DFT results

Sn_{Si} (site 1 of 3) in breyite (CaO3Si) [P-1] (substitution level 1/6) was studied in r2SCAN, where its energy of substitution equals 5.38 eV. P_{N} in antiperovskite Cr3GaN (substitution level 1/8) was studied in HSE06, where its average DOS within approximately ±0.4 eV of the Fermi level equals 0.570 states/eV per atom. Within HSE06, Zn substituting for Mo (site 1 of 2) in MoN [P63/mmc] (1 in 16) is found to have an average DOS within approximately ±0.4 eV of the Fermi level of 0.280 states/eV per atom. rhombohedral Mo3V2 [R-3m] was studied in PBEsol, where its average DOS within approximately ±0.2 eV of the Fermi level equals 0.613 states/eV per atom. V_{N}⁰ (site 4 of 7) in monoclinic Hf2N7TiZr4 [Cm] (42-atom supercell) was studied in HSE06, where its average DOS within approximately ±0.4 eV of the Fermi level equals 0.297 states/eV per atom. the (0001) hexagonal Mn3Ni surface [P6_3/mmc] (7.8-Å-thick slab) was studied in mBEEF, where its average DOS within approximately ±0.2 eV of the Fermi level equals 0.857 states/eV per atom. Within r2SCAN+D4, orthorhombic BaCu6O8Sr [Immm] is found to have a maximum site-projected spin moment of 0.570 Bohr magnetons. Ag_{Au} (14-fold site) in monoclinic Au8BiCu4 [C2/m] (substitution level 1/16) was studied in r2SCAN, where its average DOS within approximately ±0.4 eV of the Fermi level equals 0.337 states/eV per atom. trigonal Hf2Se6Zr [P-31m] was studied in HSE06+D3(BJ), where its calculated band gap Eg equals 1.10 eV. Within PBEsol, the (0001) trigonal Cu2Ni surface [P-3m1] (12.2-Å-thick slab) is found to have a surface energy per unit area of 1.75 J/m². Ga substituting for Si in FeSi [Pm-3m] (1 in 16) was studied in SG4, where its average DOS within approximately ±0.4 eV of the Fermi level equals 0.275 states/eV per atom. Sb_{S} (next to 5 Cd and 1 Sn) in tetragonal Cd3S4Sn [P4/mmm] (substitution level 1/16) was studied in HSE06, where its energy of substitution equals 1.73 eV. Within PET-OMat-S (machine-learned potential), monoclinic HgK2Te2 [C2/m] is found to have an average volume per atom of 46.5 A^3/atom. orthorhombic ordered Ga0.2Al0.8N [Immm] was studied in PET-OMAD-S (machine-learned potential), where its lowest zone-center optical phonon frequency (negative if imaginary) equals 167.7 cm⁻¹. Within PBEsol, Ba3CuIn [C2/m] is found to have a formation enthalpy of -0.14 eV per atom. Within PET-OMAD-S (machine-learned potential), tetragonal AuIn2Pd [P4/mmm] (remark: without LO-TO splitting) is found to have a highest Γ-point phonon frequency of 157 cm⁻¹. Within HSE06, P_{N} (6-fold site) in orthorhombic Ba2N3V [Cmcm] (substitution level 1/18) (remark: doubtful: it includes the strain energy of another functional's geometry) is found to have an energy of substitution of 0.68 eV. Within r2SCAN+SOC, Nb_{Hf} in cubic AuCu4Hf [F-43m] (substitution level 1/4) is found to have an average DOS within approximately ±0.4 eV of the Fermi level of 0.421 states/eV per atom. the (010) orthorhombic Pb3STe3Zn surface [Amm2] (11.8-Å-thick slab) was studied in HSE06, where its calculated band gap Eg equals 1.64 eV. tetragonal BiNi2Sc5 [I4/mcm] was studied in PBEsol, where its average DOS within approximately ±0.4 eV of the Fermi level equals 1.142 states/eV per atom. Within LDA, the (100) orthorhombic Au2InSb surface [Pmmn] (8.7-Å-thick slab) (remark: doubtful: it includes the strain energy of another functional's geometry) is found to have a surface energy per unit area of 0.98 J/m². the (11-20) hexagonal Al2As2Sr surface [P6_3/mmc] (4.0-Å-thick slab) was studied in r2SCAN, where its electron affinity (EA) equals 2.73 eV. Within r2SCAN, the (101) surface of Rb2TeCl6 [I4/m] (17.7 Å film) is found to have a VBM depth below vacuum of 6.28 eV. the (10-10) rhombohedral BaBiO3 surface (7.1-Å-thick slab) was studied in HSE06, where its calculated band gap Eg equals 2.00 eV.